Calculations on the elementary step CH3CH2OH* + * → CH3CH2O* + H* on Ni(111) with harmonic transition-state theory on RPBE//rev-vdW-DF2 yield a log10 of the forward rate constant in s⁻¹ (200 °C) of 4.5, a log10 of the forward rate constant in s⁻¹ (300 °C) of 6.0, a log10 of the forward rate constant in s⁻¹ (400 °C) of 7.0, a log10 of the backward rate constant in s⁻¹ (300 °C, per site at unit coverages) of 3.0 and a log10 of the reaction probability per collision from the gas (300 °C) of -11.4.
With optB88-vdW//rev-vdW-DF2, we obtain for CNH* → CN* + H* on Co/Si-terminated CoSi(100) (remark: the same calculation in rev-vdW-DF2 missed its lab check) an activation barrier from the adsorbed reactant of 1.10 eV.
With r2SCAN+rVV10, we obtain for the 2-cation-layer free-standing (100) slab of α-PbO2-structured TiO2 (Pbcn) (orientation given in the axes of a 4.5 × 5.5 × 4.9 Å cell, both faces clean) (remark: not checked against measurements; the film left that phase as it relaxed, and what it became depends on the search) a mean bond length in cation layer 1 (counted from the surface, mean of both faces) of 1.854 Å.
Calculations on the gas-phase dissociative ionization e⁻ + AlCl(OEt) → Al(OEt)⁺ + Cl + 2 e⁻ with B2GP-PLYP-D3(BJ)//ωB97X-D3(BJ) (remark: not checked against measurements) yield a thermochemical threshold energy at 0 K of 11.51 eV.
Calculations on the conversion of adsorbed MoH2 and adsorbed hydrogen into adsorbed MoH and adsorbed H2 on Mo(321) with harmonic transition-state theory on r2SCAN+rVV10//rev-vdW-DF2 (remark: the same calculation in rev-vdW-DF2 missed its lab check on barriers; only an estimate, as no saddle converged) yield a log10 of the forward rate constant in s⁻¹ (200 °C, per site at unit coverages) of 1.0, a log10 of the forward rate constant in s⁻¹ (300 °C, per site at unit coverages) of 3.4, a log10 of the forward rate constant in s⁻¹ (400 °C, per site at unit coverages) of 5.0 and a log10 of the backward rate constant in s⁻¹ (300 °C, per site at unit coverages) of 12.4.
With ωB97M-V//ωB97X-D3(BJ), we obtain for the gas-phase dissociation triaz⁺ → (CH3)2CHNN + NiPr⁺ (rearranged) (parent molecule: the neutral radical of the 1,3-diisopropyltriazenido ligand) (remark: not checked against measurements) a dissociation energy at 0 K of 1.48 eV.
With ωB97M-V/SMD//B3LYP-D4, we obtain for the Si(NH2)3-NH2 + H3O⁺ acid hydrolysis reaction in water (Si–N cleavage, silicon nitride cluster model) (with 3 extra explicit water molecules and 1 M etchant, via an associative route other than the lowest route identified) (remark: this method missed its lab check; ωB97M-V's Si-N barriers are far below those from measured etch rates) a Gibbs energy barrier at 25 °C (largest rise from the reactants or any minimum reached first) of 38.9 kJ/mol.
Calculations on interstitial Ag in monoclinic HfO2 (space group P21/c) (net spin 0 μB at charge +1 and 1 μB at charge 0) with DD-r2SCAN (remark: one charge is never the lowest (negative U)) yield a mass-weighted displacement ΔQ between the charge states (+1/0) of 2.72 amu^½ Å and a largest displacement of an atom between the charge states (+1/0) of 0.15 Å.
With ωB97M-V//ωB97X-D3(BJ), we obtain for gaseous OsS2 (name: osmium disulfide) a ground-state spin multiplicity of 3.
Calculations on amorphous ZrO2 with HSE06 on r2SCAN+rVV10 cells (remark: a learned potential made the glass) yield a calculated gap with tail states of 5.17 eV.
With r2SCAN molecular dynamics, we obtain for a PKA on the Si sublattice of cubic silicon (space group Fd-3m) (primary knock-on atom with 4 bonds to Si, directed along [-1 -0.48 0.9], 16° from head-on with a bonded neighbor, aimed 0.7 Å wide of the Si atom 2.3 Å ahead, 144-atom system at 0 K) a greatest kinetic energy of any other atom (after a recoil of 6.91 eV) of 3.6 eV, a greatest kinetic energy of any other atom (after a recoil of 8.29 eV) of 4.5 eV, a greatest kinetic energy of any other atom (after a recoil of 9.95 eV) of 5.4 eV, a greatest kinetic energy of any other atom (after a recoil of 11.9 eV) of 6.7 eV, a greatest kinetic energy of any other atom (after a recoil of 13.1 eV) of 7.4 eV and a greatest kinetic energy of any other atom (after a recoil of 14.3 eV) of 8.2 eV.
With a collision-limit estimate on r2SCAN-D4//PBE0-D3(BJ), we obtain for the gas-phase reaction AsMe2(OMe) → AsMe2 + OMe (remark: not checked against measurements) a log10 of an upper bound on the high-pressure rate constant in s⁻¹ (200 °C) of -12.1, a log10 of an upper bound on the high-pressure rate constant in s⁻¹ (300 °C) of -6.7 and a log10 of an upper bound on the high-pressure rate constant in s⁻¹ (400 °C) of -3.0.
With HSE06 on r2SCAN+rVV10 geometries, we obtain for a free-standing (001) film of 6 cation layers cut from polar orthorhombic (Pca21) Hf0.5Zr0.5O2 (polar axis c, Hf and Zr in alternate planes, at +1.5% biaxial strain, bare, faces named by its polarization as cut) (remark: not checked against measurements; the film left that phase as it relaxed, and what it became depends on the search; the k-mesh can miss a band edge) an ionisation energy (polarization's positive face) of 8.31 eV, an ionisation energy (polarization's negative face) of 8.31 eV, an electron affinity (polarization's positive face) of 3.21 eV, an electron affinity (polarization's negative face) of 3.21 eV and a calculated band gap (counting any surface states) of 5.10 eV.
Calculations on Zr at the Si position in β-silicon carbide with DD-RSH-CAM yield an only stable charge of 0.00 e.
Calculations on the elementary step CH2OH* + * → CHOH* + H* on Cu(111) with optB88-vdW//rev-vdW-DF2 (remark: the same calculation in rev-vdW-DF2 missed its lab check) yield an activation barrier from the adsorbed reactant of 0.91 eV.
Calculations on tricarbonyl(trimethylenemethane)ruthenium adsorbed on a full inhibitor layer of acetylacetone (enol) (bound by Hacac + OH* → C5H7O2* + H2O; 3.1 per nm²) on amorphous Ta2O5 with 4.7 OH per nm² (1.27 nm² cell) with r2SCAN+rVV10 (remark: one patch of a glass that a learned potential made; the slab has a lower form) yield a shortest distance from the molecule's H to the surface's O of 2.56 Å, a height of the precursor's Ru above the undisturbed layer's top heavy atom of 0.3 Å and a net Bader charge of the adsorbed molecule of -0.01 e.
Calculations on perovskite SrTiO3 with 1 Ga for Ti and 1 F for O in 4 formula units (lowest arrangement found, stress-free, space group Pm, pseudocubic axes a ≤ b ≤ c, single domain at 0 K and fixed strain) with PBEsol (remark: the same calculation in r2SCAN+rVV10 missed its lab check; the cell is polar, so this may be a frozen ferroelectric's response; omits the quantum motion that keeps real SrTiO3 non-polar) yield a permittivity between fields of ±1 MV/cm (along a) of 78.3, a polarization induced by 1 MV/cm (along a, in the stiffer sense) of 6.69 μC/cm², an energy density stored at 1 MV/cm (along a, in the stiffer sense) of 3.19 J/cm³, a polarization induced by 1 MV/cm (along a, in the softer sense) of 7.00 μC/cm² and an energy density stored at 1 MV/cm (along a, in the softer sense) of 3.38 J/cm³.
With PBEsol ΔSCF on r2SCAN geometries, we obtain for As on Si's site next to Hf on Si's site in α-quartz SiO2 (space group P3221) (charge +1, atom: Hf with 4 O at 1.90 to 1.99 Å, part of the defect) (remark: such values missed their lab check, which had only other elements; the frozen core may make Hf's shifts 10 to 20% too large) a core-level Hf 4f binding-energy shift (relative to Hf on Si's site at charge 0) of 1.13 eV.
With r2SCAN with semicore states, we obtain for an O atom (bonded to 2 In and 1 Ga at 1.86 to 2.18 Å) in a-InGaZnO4 (cooling rate 270 K/ps) (pristine, quenched model 7) (remark: such values missed their lab check; a learned potential made the glass; the sign means little, as η is near 1) a quadrupole coupling C_Q of ¹⁷O of 4.42 MHz.
Calculations on MgCp2 adsorbed on bare Co(0001) (coverage 1.19 per nm², reacted: split into MgC5H5 (on Co) and C5H5 (on Co), 5 Mg-C bonds opened) with r2SCAN+rVV10 (remark: this method missed its lab check; other products may be lower) yield a reactive adsorption energy from the gas (negative if exothermic) of -2.63 eV.
Calculations on SiMe3(OH) adsorbed on bare Rh(111) (coverage 1.01 × 10¹⁴ cm⁻², molecular state) with vdW-DF2 (remark: the same calculation in r2SCAN+rVV10 missed its lab check) yield an adsorption energy (negative if bound) of -0.65 eV.
With PBE0-D3(BJ)/SMD//B3LYP-D4, we obtain for hydrolytic cleavage of the silicon–oxygen bond of the SiO2 model compound SiF3-OSi(OH)3 facilitated by aqueous NH3 (microsolvated by 3 extra waters, 1 mol/L etchant, associative route) (remark: this method missed its lab check) a Gibbs energy barrier at 25 °C (largest rise from the reactants or any minimum reached first) of 63.1 kJ/mol and a log10 of the Eyring rate per bond in s⁻¹ (25 °C, 1 mol/L of etchant) of 1.7.
Calculations on hexagonal Zr5AlSn3 (space group P63/mcm) (crystal structure from r2SCAN) with r²SCAN yield a ballistic conductance per area (across the (0001) plane) of 0.491 ×10¹⁵ S/m², a ballistic conductance per area (across the (10-10) plane) of 0.233 ×10¹⁵ S/m², a ballistic conductance per area (across the (11-20) plane) of 0.236 ×10¹⁵ S/m² and a ballistic conductance per area (across the (10-11) plane) of 0.425 ×10¹⁵ S/m².
Calculations on a pair of neutral Co and Ge atoms in vacuum (lowest state found, E(AB) − E(A) − E(B)) with scalar-relativistic r2SCAN (remark: not checked against measurements) yield an interaction energy (0.6 Å apart) of 741.1 eV, an interaction energy (0.7 Å apart) of 437.9 eV and an interaction energy (0.8 Å apart) of 262.2 eV.